DFT results

According to r²SCAN, Mn2Si2Th (I4/mmm) has an elongation of the crystal's equilibrium form of 1, a particle flatness (Wulff model) of 1.21, a weighted surface energy of the Wulff shape of 1.51 J/m², an E_f of a 5 nm nanoparticle of -0.420 eV atom⁻¹ and an equilibrium morphology sphericity of 0.92.
At the r²SCAN level, Hf2MgN (Cmcm) shows an elongation of the crystal's equilibrium form of 1.19, a particle flatness (Wulff model) of 1.411, a percentage of total facet area from the dominant form in the equilibrium morphology of 30 %, a weighted surface energy of the Wulff shape of 1.41 J/m², an E_f of a 5 nm nanoparticle of -0.708 eV atom⁻¹ and an equilibrium morphology sphericity of 0.88.
According to r2SCAN+rVV10, Bi2O2Se (I4/mmm) has an elongation of the crystal's equilibrium form of 1, a particle flatness (Wulff model) of 1.075, a percentage of total facet area from the dominant form in the equilibrium morphology of 31 %, a weighted surface energy of the Wulff shape of 0.68 J/m², an E_f of a 5 nm nanoparticle of -1.020 eV atom⁻¹ and an equilibrium morphology sphericity of 0.97.
At the r²SCAN level, O8Ru3Sr2 (C2/m) shows an elongation of the crystal's equilibrium form of 1.07, a particle flatness (Wulff model) of 1.14, a percentage of total facet area from the dominant form in the equilibrium morphology of 36 %, a weighted surface energy of the Wulff shape of 0.949 J/m², an E_f of a 5 nm nanoparticle of -1.707 eV atom⁻¹ and an equilibrium morphology sphericity of 0.91.
At the r²SCAN level, CuSiTi (Pnma) shows an elongation of the crystal's equilibrium form of 1.04, a particle flatness (Wulff model) of 1.03, a percentage of total facet area from the dominant form in the equilibrium morphology of 33 %, a weighted surface energy of the Wulff shape of 1.968 J/m², an E_f of a 5 nm nanoparticle of -0.359 eV atom⁻¹ and an equilibrium morphology sphericity of 0.95.
At the r²SCAN level, LiMgN (Pnma) shows an elongation of the crystal's equilibrium form of 1.09, a particle flatness (Wulff model) of 1.04, a percentage of total facet area from the dominant form in the equilibrium morphology of 50 %, a weighted surface energy of the Wulff shape of 0.99 J/m², an E_f of a 5 nm nanoparticle of -0.688 eV atom⁻¹ and an equilibrium morphology sphericity of 0.863.
According to r2SCAN+rVV10, In5Y3 (Cmcm) has an elongation of the crystal's equilibrium form of 1.01, a particle flatness (Wulff model) of 1.08, a weighted surface energy of the Wulff shape of 1.134 J/m², an E_f of a 5 nm nanoparticle of -0.409 eV atom⁻¹ and an equilibrium morphology sphericity of 0.96.
According to r2SCAN+rVV10, Er4RuHg (F-43m) has an elongation of the crystal's equilibrium form of 1, a particle flatness (Wulff model) of 1, a percentage of total facet area from the dominant form in the equilibrium morphology of 31 %, a weighted surface energy of the Wulff shape of 1.39 J/m², an E_f of a 5 nm nanoparticle of -0.202 eV atom⁻¹ and an equilibrium morphology sphericity of 0.98.